α-cristobalite SiO2(101) with a single-silanol density of 4.9 nm⁻², band of the bend of OH bonded to Si (mixed with the Si-O stretch of OH bonded to Si; the higher in wavenumber of 2 such; one mode per cell) at the reacting site before the step O-HfCl3* + MeNH2 → O-HfCl2(NHMe)* + HCl (earlier: HfCl4 binds at O-H and loses Cl as HCl), 1.6 nm² surface cell | r²SCAN+rVV10 | band composition (share of the assigned motion) 57 %
pristine Mo(110), band of the rock of CH3 bonded to C (mixed with the C-C stretch of CH3 bonded to C; the 3rd highest in wavenumber of 3 such; 2 modes per cell) at the reacting site after the step AlMe2(OiPr) → AlMe(OiPr)* + Me*, 1.1 nm² surface cell | r²SCAN+rVV10 (remark: the product may have lower forms) | band composition (share of the assigned motion) 63 %
a-InGaZnO4 (6.9 OH/nm²), band of the rock of CH3 bonded to C (mixed with the C-C stretch of CH3 bonded to C; the highest in wavenumber of 3 such; one mode per cell) at the reacting site before the step O-H* + O-SiH2(NHtBu)* → (O)2SiH2* + tBuNH2 (earlier: SiH2(NHtBu)2 binds at O-H and loses NHtBu as tBuNH2), 1.2 nm² surface cell | r²SCAN+rVV10 (remark: one small patch, and a learned potential made the glass) | band composition (share of the assigned motion) 51 %
Si(100)-(2×1), with one NH2 and one H on each dimer, and every NH2 on the same side of the row, band of the Hf-N stretch of N bonded to two C and Hf (mixed with the motion of the slab's own bonds; the lower in wavenumber of 2 such; one mode per cell) at the reacting site after the step N-H* + Hf(NEtMe)4 → N-Hf(NEtMe)3* + HNEtMe, 1.2 nm² cell | r²SCAN+rVV10 (remark: the product may have lower forms; less sure, as it couples to atoms that were held) | band composition (share of the assigned motion) 17 %